{"formula": "Ta3W12ReN24", "sg": "P-31m", "case": "rich: N", "xc": "r2SCAN", "surface energy of the lowest termination of the easiest face at the N-rich limit [J/m²]": 1.45, "work function of the lowest termination of the easiest face at the N-rich limit [eV]": 6.62}
{"formula": "AuTi4N3", "sg": "P63/mmc, no. 194", "case": "rich: N", "xc": "r2SCAN", "surface energy of the lowest termination of the easiest face at the N-rich limit [J/m²]": 1.92, "work function of the lowest termination of the easiest face at the N-rich limit [eV]": 3.60}
{"formula": "TaW3N6", "sg": "P63/mcm", "case": "rich: N", "xc": "r2SCAN", "surface energy of the lowest termination of the easiest face at the N-rich limit [J/m²]": 2.12}
{"formula": "Zr4N5Te", "sg": "P-3m1, no. 164", "case": "rich: N", "xc": "PBEsol", "surface energy of the lowest termination of the easiest face at the N-rich limit [J/m²]": 0.30, "work function of the lowest termination of the easiest face at the N-rich limit [eV]": 5.26}
{"formula": "Nb2WRe5N12", "sg": "P321, no. 150", "xc": "r2SCAN", "surface energy of the lowest termination of the easiest face at the N-rich limit [J/m²]": 1.60, "work function of the lowest termination of the easiest face at the N-rich limit [eV]": 5.66}
{"formula": "PdAu3Re4N8", "sg": "P63/mmc, no. 194", "case": "rich: N", "xc": "PBEsol", "surface energy of the lowest termination of the easiest face at the N-rich limit [J/m²]": 1.23, "work function of the lowest termination of the easiest face at the N-rich limit [eV]": 7.18}
{"formula": "CuW2N3", "sg": "P-6m2, no. 187", "case": "rich: N", "xc": "r2SCAN", "surface energy of the lowest termination of the easiest face at the N-rich limit [J/m²]": 2.08, "work function of the lowest termination of the easiest face at the N-rich limit [eV]": 7.28}
{"formula": "Al2TaMo2N6", "sg": "Cmcm, no. 63", "case": "rich: N", "xc": "r2SCAN", "surface energy of the lowest termination of the easiest face at the N-rich limit [J/m²]": 2.53, "work function of the lowest termination of the easiest face at the N-rich limit [eV]": 3.36}
{"formula": "Ti6WN8", "sg": "Fm-3m, no. 225", "case": "rich: N", "xc": "r2SCAN", "surface energy of the lowest termination of the easiest face at the N-rich limit [J/m²]": 1.11, "work function of the lowest termination of the easiest face at the N-rich limit [eV]": 3.48}
{"formula": "Al3TiMo6N12", "sg": "P312, no. 149", "case": "rich: N", "xc": "r2SCAN", "surface energy of the lowest termination of the easiest face at the N-rich limit [J/m²]": 1.77, "work function of the lowest termination of the easiest face at the N-rich limit [eV]": 2.92}
{"formula": "Al6Mo8ReN18", "sg": "Amm2, no. 38", "case": "rich: N", "xc": "r2SCAN", "surface energy of the lowest termination of the easiest face at the N-rich limit [J/m²]": 0.92}